Simulation summary

According to r2SCAN+rVV10, a slab model of the orthorhombic Pca21 ZrO₂ (001) surface (free-standing, 12 cation layers) (polar c axis, OH⁻ groups added to the positive face and H⁺ ions to the negative face, 1 of each per 27 Å² surface cell) (remark: not checked against measurements) has a Δd_7,8/d_bulk (cation layers counted from the positive-polarization face) of -0.1 %, a Δd_8,9/d_bulk (cation layers counted from the positive-polarization face) of 0.0 %, a Δd_9,10/d_bulk (cation layers counted from the positive-polarization face) of -0.2 %, a Δd_10,11/d_bulk (cation layers counted from the positive-polarization face) of 0.5 % and a Δd_11,12/d_bulk (cation layers counted from the positive-polarization face) of -1.3 %.
According to r2SCAN+rVV10, a slab model of the orthorhombic Pca21 HfO₂ (101) surface (free-standing, 8 cation layers) (polar axis: c, cell: 1x2 (73 Å²), positive face: F⁻ added, negative face: F replaces O, 1 of each per cell) (remark: not checked against measurements) has a Δd_7,8/d_bulk (cation layers counted from the positive-polarization face) of -10.9 %.
According to r2SCAN+rVV10, a slab model of the orthorhombic Pca21 Hf₀.₅Zr₀.₅O₂ (011) surface (free-standing, 8 cation layers) (c-axis polarization, alternating hafnium and zirconium planes, H₂O uptake of 4 per 37 Å² per side) (remark: not checked against measurements) has a Δd_7,8/d_bulk (cation layers counted from the positive-polarization face) of 0.7 %.
According to r2SCAN+rVV10, a freestanding (011̄2)-oriented α-Al₂O₃ (corundum structure, R3̄c) film 14 cation layers thick (Miller indices referred to a 4.8 × 4.8 × 13.0 Å cell, clean surface) (remark: this method missed its lab check) has a deviation of the cation interplanar spacing d_7,8 from its bulk value (planes indexed from the surface, averaged over the two film surfaces) of -0.1 %.
At the r2SCAN+rVV10 level, a free-standing (110) film of 14 cation layers cut from zinc blende (F-43m) ZnO (indexed on a 4.5 × 4.5 × 4.5 Å cell, bare) (remark: this method missed its lab check) shows a deviation of the cation interplanar spacing d_7,8 from its bulk value (planes indexed from the surface, averaged over the two film surfaces) of -0.2 %.